Computed values

| Compound | Space group | System | Functional | Result |
|---|---|---|---|---|
| ferroelectric LiTaO3 | R3c | interstitial Cl | DD-RSH-CAM | closest chlorine–oxygen distance, charge state +5 1.52 Å; closest chlorine–lithium distance, charge state -1 2.11 Å |
| wurtzite ZnO | P63mc | interstitial Cl | DFT-HSE06 | closest chlorine–oxygen distance, charge state +1 1.65 Å; closest chlorine–zinc distance, charge state -1 2.18 Å |
| cubic scandia | - | interstitial Cl (Cl<sub>i</sub>) | DFT-r2SCAN | closest chlorine–oxygen distance, charge state +3 1.74 Å; closest chlorine–oxygen distance, charge state +1 1.70 Å |